transition-state theory on HSE06-D3(BJ)//r2SCAN+rVV10 run on amorphous Al2O3 surface with an OH density of 7.2 nm⁻², reaction O-H* + HfCl4 → O-HfCl3* + HCl at a full inhibitor layer of acetylacetone (enol) (bound by Hacac + OH* → C5H7O2* + H2O; 3.6 per nm²), at a gas pressure of 10 Pa, in a 1.11 nm² simulation cell (remark: not checked against measurements; one patch of a glass that a learned potential made; the slab has a lower form; with estimated vibrations) finished: log10 of the rate constant of the reaction from the adsorbed state in s⁻¹ (250 °C) = -9.9
transition-state theory on optB88-vdW//r2SCAN+rVV10 run on a-Si3N4 with 4.3 NH2/nm² and 4.3 NH/nm², reaction N-H* + Ru(tmm)(CO)3 → N-Ru(CO)3(tmm·H)* (Ru(tmm)(CO)3 = tricarbonyl(trimethylenemethane)ruthenium) at a full inhibitor layer of pivalic acid (bound by tBuCOOH + NH2* → C5H9O2* + NH3; 3.4 per nm²), less one molecule per cell,, at a gas pressure of 10 Pa, in a 1.16 nm² simulation cell (remark: not checked against measurements; from a constrained structure, not a true saddle; its edge-sharing tetrahedra may be unusually reactive; one patch of a glass that a learned potential made; the slab has a lower form; with estimated vibrations) finished: log10 of the rate constant of the reaction from the adsorbed state in s⁻¹ (250 °C) = -8.6